{"compound": "NaPdNp2S4", "space_group": "Cmcm, No. 63", "method": "r2SCAN meta-GGA", "states at Fermi level with spin-orbit coupling [per eV per atom]": 0.35}
{"compound": "CeAcVN4", "space_group": "Cmcm, No. 63", "method": "r2SCAN meta-GGA", "states at Fermi level with spin-orbit coupling [per eV per atom]": 0.07}
{"compound": "UBi", "space_group": "R-3m", "method": "r2SCAN+rVV10", "states at Fermi level with spin-orbit coupling [per eV per atom]": 0.24}
{"compound": "Ca2Au6GeSi", "space_group": "Pmmn", "method": "r2SCAN meta-GGA", "states at Fermi level with spin-orbit coupling [per eV per atom]": 0.30}
{"compound": "W2CrAl", "space_group": "Immm, No. 71", "method": "r2SCAN meta-GGA", "states at Fermi level with spin-orbit coupling [per eV per atom]": 0.25, "cohesive energy with spin-orbit coupling [eV/atom]": 5.57}
{"compound": "ScAu4Zn3", "space_group": "P4/mmm, No. 123", "method": "r2SCAN meta-GGA", "states at Fermi level with spin-orbit coupling [per eV per atom]": 0.33}
{"compound": "CaY3Ir", "space_group": "P21/m, No. 11", "method": "r2SCAN meta-GGA", "states at Fermi level with spin-orbit coupling [per eV per atom]": 0.85, "cohesive energy with spin-orbit coupling [eV/atom]": 4.57}
{"compound": "AcMnOsGe2", "space_group": "I-4m2, No. 119", "method": "r2SCAN meta-GGA", "states at Fermi level with spin-orbit coupling [per eV per atom]": 0.35}
{"compound": "Fr2Cu2VTe4", "space_group": "C222, No. 21", "method": "r2SCAN+rVV10", "states at Fermi level with spin-orbit coupling [per eV per atom]": 0.27}
{"compound": "CaAuGa2Al", "space_group": "Imm2, No. 44", "method": "r2SCAN meta-GGA", "states at Fermi level with spin-orbit coupling [per eV per atom]": 0.31}
{"compound": "Bi3Se2S2", "space_group": "C2/m, No. 12", "method": "r2SCAN+rVV10", "states at Fermi level with spin-orbit coupling [per eV per atom]": 0.35}
{"compound": "Au6Ga2Ge", "space_group": "C2/m", "method": "r2SCAN meta-GGA", "states at Fermi level with spin-orbit coupling [per eV per atom]": 0.32}
{"compound": "SrCuPu2N4", "space_group": "Cmcm, No. 63", "method": "r2SCAN meta-GGA", "states at Fermi level with spin-orbit coupling [per eV per atom]": 0.33}
{"compound": "PdRh3Te6", "space_group": "R3, No. 146", "method": "r2SCAN meta-GGA", "states at Fermi level with spin-orbit coupling [per eV per atom]": 0.53}
{"compound": "Sc4Ni2Pt", "space_group": "R-3m", "method": "r2SCAN meta-GGA", "states at Fermi level with spin-orbit coupling [per eV per atom]": 0.62, "cohesive energy with spin-orbit coupling [eV/atom]": 4.96}
{"compound": "WB2", "space_group": "R-3m", "method": "r2SCAN meta-GGA", "states at Fermi level with spin-orbit coupling [per eV per atom]": 0.31, "cohesive energy with spin-orbit coupling [eV/atom]": 6.98}
{"compound": "ZnAu2SiTe4", "space_group": "I-42m", "method": "r2SCAN+rVV10", "states at Fermi level with spin-orbit coupling [per eV per atom]": 0.002}
{"compound": "Y2Pt3AlGe4", "space_group": "P-4m2, No. 115", "method": "r2SCAN meta-GGA", "states at Fermi level with spin-orbit coupling [per eV per atom]": 0.21}
{"compound": "Hf3Zr3GaBi2", "space_group": "P-62m, No. 189", "method": "r2SCAN meta-GGA", "states at Fermi level with spin-orbit coupling [per eV per atom]": 0.30}
{"compound": "U3NbSb5", "space_group": "P63/mcm, No. 193", "method": "r2SCAN+rVV10", "states at Fermi level with spin-orbit coupling [per eV per atom]": 0.73}
{"compound": "Sr2Ir4Ge3As", "space_group": "P-4m2, No. 115", "method": "r2SCAN meta-GGA", "states at Fermi level with spin-orbit coupling [per eV per atom]": 0.39}
{"compound": "ZrPtAg", "space_group": "I4mm, No. 107", "method": "r2SCAN meta-GGA", "states at Fermi level with spin-orbit coupling [per eV per atom]": 0.37}
{"compound": "Ba2LaTe3", "space_group": "C2/m, No. 12", "method": "r2SCAN+rVV10", "states at Fermi level with spin-orbit coupling [per eV per atom]": 0.39}
{"compound": "HfNi5", "space_group": "F-43m, No. 216", "method": "r2SCAN meta-GGA", "states at Fermi level with spin-orbit coupling [per eV per atom]": 0.74, "cohesive energy with spin-orbit coupling [eV/atom]": 5.12}